Simulation summary

Ag₄InGa₄ (P4₂/nmc) / r2SCAN / plasma frequency: 5.71 eV / rms Fermi velocity: 9.32 ×10⁵ m/s / resistivity times mean free path: 14.5 ×10⁻¹⁶ Ω m² / lowest plasma frequency: 4.73 eV / highest plasma frequency: 6.14 eV / resistivity times mean free path along best axis: 12.9 ×10⁻¹⁶ Ω m²
LiSmSn (P6₃mc) / r2SCAN / states at the Fermi level: 0.17 per eV per atom